SrMn3O4 in I-42m
functional: DFT (r2SCAN)
net magnetic moment μ: 0.00 μB/atom

Fe₄Ni in R3̄m, No. 166
functional: DFT (r2SCAN)
net magnetic moment μ: 2.42 μB/atom
experiment: Fe0.8Ni0.2 (alloy): saturation moment per atom = 2.22 μB

Cs₂KMnF₆ in I4/mmm, No. 139
functional: DFT-PBE
net magnetic moment μ: 0.40 μB/atom

TaV₂N₃ in P6̄m2, No. 187
functional: DFT (r2SCAN)
net magnetic moment μ: 0.00 μB/atom

YSbOSe2 in C2/m
functional: DFT (r2SCAN)
net magnetic moment μ: 0.00 μB/atom

LiPb₂F₅ in I4₁/a, No. 88
functional: DFT (r2SCAN)
net magnetic moment μ: 0.00 μB/atom

GeV2O6 in Pnnm
functional: DFT (r2SCAN)
net magnetic moment μ: 0.00 μB/atom

KAu₂GeTe₄ in I4̄2m, No. 121
functional: DFT (r2SCAN)
net magnetic moment μ: 0.00 μB/atom

Sc₃Ti₃Al₂Ge₂ in P4mm, No. 99
functional: DFT-PBE
net magnetic moment μ: 0.00 μB/atom

VW₄C₄N in P3m1, No. 156
functional: DFT (r2SCAN)
net magnetic moment μ: 0.00 μB/atom

S₂O₃F₂ in P1, No. 1
functional: r2SCAN+D4
net magnetic moment μ: 0.00 μB/atom

Ba₁₂Ho₇AlO₂₄ in P2, No. 3
functional: hybrid DFT (HSE06)
remark: 4f moments left out
net magnetic moment μ: 0.00 μB/atom

BaLu₂ZnO₅ in Immm, No. 71
functional: hybrid DFT (HSE06)
net magnetic moment μ: 0.00 μB/atom

BiGeTaO₆ in P312, No. 149
functional: r2SCAN+rVV10
net magnetic moment μ: 0.00 μB/atom

ordered Cs₀.₃₇₅Rb₀.₂₅Na₀.₃₇₅Br in Pmmm, No. 47
functional: r2SCAN+rVV10
net magnetic moment μ: 0.00 μB/atom

CeIrSi in P213
functional: DFT (r2SCAN)
remark: the magnetic order is undecided
net magnetic moment μ: 0.00 μB/atom

NbRh₂Zn in Fm3̄m, No. 225
functional: DFT-PBE
net magnetic moment μ: 0.00 μB/atom

β-Ag₃VO₄
functional: r2SCAN+rVV10
net magnetic moment μ: 0.00 μB/atom

ZnAl₂Se₄ in I4̄2m, No. 121
functional: DFT (r2SCAN)
net magnetic moment μ: 0.00 μB/atom

SrAu₅ in P6/mmm, No. 191
functional: DFT-PBE
net magnetic moment μ: 0.00 μB/atom

ThReSi₃ in I4mm, No. 107
functional: DFT (r2SCAN)
net magnetic moment μ: 0.00 μB/atom

NaRh₂OsO₆ in C2/m, No. 12
functional: DFT (r2SCAN)
net magnetic moment μ: 0.30 μB/atom

Co₃Ga₂Ge in Cmmm, No. 65
functional: DFT (r2SCAN)
net magnetic moment μ: 0.00 μB/atom

Sr₂FeSiO₆ in Fm3̄m, No. 225
functional: r2SCAN+U
net magnetic moment μ: 0.40 μB/atom